PET-OMat-S (machine-learned potential) run on CoNi4Cu3 in P2/m, no. 10, biaxially strained by +2% in the (001) plane, cell otherwise fixed finished: E(ε) − E(0) = 11.19 meV/atom, avg. in-plane stress (+ = tension) = 7.630 GPa
HSE run on Mn2Zr2CSn2 in I4/mmm, no. 139, lattice fixed to that of Mn2Zr2CGe2 finished: computed band gap Eg = 0.00 eV
optB88-vdW run on tetragonal MnRh2Sb finished: net spin moment = 1.07 Bohr magnetons per atom
SOGGA run on VPt3 in Pm-3m, no. 221 finished: elastic-constant Debye temperature TD = 364.6 K
GGA-PBEsol run on Nb5WC3N3 in P3m1 finished: enthalpy of formation = -0.77 eV/atom
MACE-MPA-0 (machine-learned potential) run on InSc2Ni in P4/mmm finished: stiffness matrix element C44 = 49.43 GPa, isotropic Poisson ratio (VRH) = 0.286, polycrystalline longitudinal elastic wave velocity vl = 4.830 km s⁻¹, S-wave velocity of the polycrystalline material = 2.643 km s⁻¹, elastic-constant Debye temperature TD = 327.7 K
r²SCAN run on Sn4Se3Te, two-dimensional (2D) nanosheet, under an in-plane biaxial strain of +1.5% finished: conduction band minimum below the vacuum level = 3.29 eV
PET-OMAD-S+D3(BJ) (machine-learned potential) run on Rb3Cl2Br in P-3m1, no. 164 finished: stiffness matrix element C44 = 15.64 GPa, isotropic Poisson ratio (VRH) = 0.297, polycrystalline longitudinal elastic wave velocity vl = 3.013 km s⁻¹, S-wave velocity of the polycrystalline material = 1.618 km s⁻¹, elastic-constant Debye temperature TD = 165.1 K
GGA-PBEsol run on Ti4NbCo5 in P4/mmm, no. 123 finished: a-axis lattice constant = 2.874 Å, cell parameter along the c axis = 15.45 Å, crystal density = 7.535 g cm⁻³, average nearest-neighbor distance ⟨dNN⟩ = 2.517 Å, distance from titanium to the closest atom in its first coordination shell = 2.451 Å, largest Ti–ligand distance in the first coordination shell = 2.546 Å
GGA-PBEsol run on W3ReO12 in I4mm, no. 107 finished: density of states within about 0.4 eV of the Fermi energy = 0.140 states/eV per atom
GGA-PBEsol run on LiBa4Bi3O12 in Im-3m, -1% uniaxial strain along [111] finished: E(ε) − E(0) = 0.717 meV/atom, applied uniaxial stress (σ > 0 for tension) = -1.428 GPa
r²SCAN run on Ti2V2C3N in R-3m, no. 166 finished: enthalpy of formation = -1.06 eV/atom